DFT results

compound, space group, case, functional, remark, result
MgPt2Ni, I4/mmm, "(100) surface, 5.9 Å film", r2SCAN, -, E_surf 1.88 J/m2
InNiPtHf, -, "(110) film, about 9 Å thick, with Ga for the outermost In", rMS-RPBEl, -, average DOS within approximately ±0.2 eV of the Fermi level 0.656 states/eV per atom
Au3Cu7, C2/m, -, r2SCAN+SOC, -, average DOS within approximately ±0.2 eV of the Fermi level 0.276 states/eV per atom
AlNb12Si5C6, "P-62m, #189", -, PBEsol, -, cell volume per atom 13.7 Å³/atom
Sn4SSe2Te, "P4/mmm, #123", -, PBEsol, -, calculated bandgap 0.00 eV
In4Sc4Y5, "P-1, #2", -, PBEsol, -, average DOS within approximately ±0.4 eV of the Fermi level 1.119 states/eV per atom
Co4Rh3, "R3m, #160", "(11-20) surface plane, 3.9 Å film", PBEsol, -, average DOS within approximately ±0.2 eV of the Fermi level 1.651 states/eV per atom; near-EF spin polarization -29.39 %; highest spin magnetic moment among all atomic sites 1.964 Bohr magnetons
In3Pt4Sc, "C2/m, #12", -, HSE06, -, cell volume per atom 17.9 Å³/atom
As2Te3, -, "neutral As vacancy in a sheet, 35-atom cell", HSE06, -, calculated widest band gap in the vicinity of the Fermi level 1.272 eV; calculated E_LUMO − E_HOMO 0.000 eV
Al3Ga3N5P, "Pm, #6", "neutral N vacancy defect (VN) (site 4 of 5), 24-atom cell, from the pure elements", r2SCAN, -, ΔEf 3.49 eV
AlIn2N3, "P6_3mc, #186", "Ge atom occupying an Al lattice site (GeAl), 1 in 8", vdW-DF2, doubtful, ΔE_sub 3.28 eV
NiCuO2, "C2/m, #12", "(100) surface plane, 7.2 Å film", TASK, -, average DOS within approximately ±0.2 eV of the Fermi level 0.319 states/eV per atom; near-EF spin polarization -33.49 %; highest spin magnetic moment among all atomic sites 1.655 Bohr magnetons
YScAlN3, P3m1, "neutral Y vacancy (site 2 of 2), 48-atom cell", HSE06, -, calculated widest band gap in the vicinity of the Fermi level 1.224 eV; calculated E_LUMO − E_HOMO 0.000 eV
ZrIrCo4, F-43m, "neutral Co-on-Ir antisite, 24-atom cell", WC, -, average DOS within approximately ±0.4 eV of the Fermi level 1.348 states/eV per atom; near-EF spin polarization -60.35 %; net spin magnetic moment per cell 25.05 Bohr magnetons; highest spin magnetic moment among all atomic sites 1.726 Bohr magnetons
5H-CaAlSi, P-6m2, -, r2SCAN, -, average DOS within approximately ±0.4 eV of the Fermi level 0.326 states/eV per atom
Bi2ZnBa2, "Cmc2_1, #36", -, HSE06, -, calculated minimum direct band gap 0.343 eV
Ta4Hf3C7, "R-3m, #166", -, r2SCAN, -, a-axis length 3.210 Å; cell parameter along the c axis 54.88 Å
Bi2O2Te, I4/mmm, "S substituting for Te, 1 in 5", r2SCAN, doubtful: it includes the strain energy of another functional's geometry, ΔE_sub -0.29 eV
SnMg2SiAs4, "I-4, #82", "(100) surface plane, 12.0 Å film", HSE06, -, mean nearest-neighbour distance 2.466 Å; vertical distance between the film's topmost and bottommost nuclei 11.92 Å; closest atom–atom distance 2.342 Å
Cu4Ge2SeSTe4, "Cm, #8", -, vdW-DF-cx, doubtful: it includes the strain energy of another functional's geometry, formation energy referenced to the Imm2 phases of Cu2GeSeTe2 and Cu2GeSTe2 1.309 meV atom⁻¹
GaInAsSb, "P222_1, #17", "(110) surface plane, 17.3 Å film", PBEsol, -, conduction band minimum below the vacuum level 4.25 eV
Pt3CoFe2, -, "(010) film, about 11 Å thick ({110} on the underlying tetragonal axes)", HSE06, -, net spin moment 1.66 μ_B/atom
scheelite VEuO4, -, "(001) surface plane, 11.3 Å film", r2SCAN, -, E_surf 0.79 J/m2
FeY6Sb2, "P-62m, #189", "Pb atom occupying a Sb lattice site (PbSb), 1 in 6", optB88-vdW, -, average DOS within approximately ±0.4 eV of the Fermi level 1.062 states/eV per atom; near-EF spin polarization 4.58 %; net spin magnetic moment per cell 0.792 Bohr magnetons; highest spin magnetic moment among all atomic sites 1.221 Bohr magnetons